DFT results

compound & space group & case & method & remark & result \\
\hline
calcium fluoride (CaF2) & Fm-3m & interstitial Li atom, in the growth limit that most favours this defect & r2SCAN with HSE06 band edges & - & E_form (EF at midgap) -1.28 eV \\
thortveitite (scandium disilicate) & C2/m & substitutional Pr on the Sc site & r2SCAN with HSE06 band edges & - & emission bandwidth at 300 K for electron capture by a center of charge +1 0.80 eV \\
gallium niobate (GaNbO4) & C2/m & substitutional Gd on the Nb site & r2SCAN with HSE06 band edges & - & number of unpaired non-4f electrons (q = +3) 1; number of unpaired non-4f electrons (q = +2) 0.00; number of unpaired non-4f electrons (q = +1) 1; number of unpaired non-4f electrons (q = 0) 0.00; number of unpaired non-4f electrons (q = -1) 1; number of unpaired non-4f electrons (q = -2) 0.00 \\
zircon-type hafnium silicate & - & neutral O vacancy, net charge 0 & r2SCAN & this method missed its lab check & formation energy referenced to half an isolated O2 molecule 6.18 eV \\
InGaZnO4 & P2/m & He migration by the interstitial mechanism, ordered crystalline, charge 0 & r2SCAN & - & migration energy along [0 1 0] 1.15 eV; upper bound on the migration barrier in the (0 0 1) plane 1.27 eV; upper limit on E_mig for 3D diffusion 2.61 eV \\
bixbyite indium oxide & Ia-3 & complex formed by substitutional Ga on the In site and a native O interstitial & HSE06 & - & charge-state transition level (1+/2+) referenced to the VBM 0.72 eV; charge-state transition level (1+/2+) under the CBM 1.88 eV; charge-state transition level (0/1+) referenced to the VBM 1.12 eV; charge-state transition level (0/1+) under the CBM 1.48 eV \\
monoclinic double perovskite strontium cobalt tungstate(001) & - & outermost layer O, subsurface 2 Sr, from the bulk band edges & HSE06 & - & ionization potential 4.3 eV \\
GeV4Se8(110) & I-4m2 & outermost layer 2 Se, subsurface 2 Se and 2 V & r2SCAN & - & direction-averaged surface stress (tensile positive) 0.3 N/m \\
h-boron nitride & P63/mmc & complex formed by B on the N site and substitutional Be on the B site & HSE06 & B_N–Be_B(+3) may not be converged; B_N(+1) may not be converged & binding energy of the complex for (B_N–Be_B)^••• from B_N^• + Be_B^× + 2 h⁺ (positive = bound) 5.90 eV \\
MgAu2F8(011) & P21/c & outermost layer F, subsurface F, Au, F and F, from the bulk band edges & HSE06 & - & EA 6.7 eV \\
Nb9O21(PO4) & I-4 & (120) surface, ending in O over O, O, O and O, from the bulk band edges & r2SCAN & - & EA 5.5 eV \\
BaS2 & C2/c & Br on S's site & r2SCAN+rVV10 with HSE06 band edges & - & charge-state transition level (0/1+) referenced to the VBM 1.53 eV; charge-state transition level (0/1+) under the CBM 1.18 eV; charge-state transition level (1-/0) referenced to the VBM 1.71 eV; charge-state transition level (1-/0) under the CBM 1.00 eV \\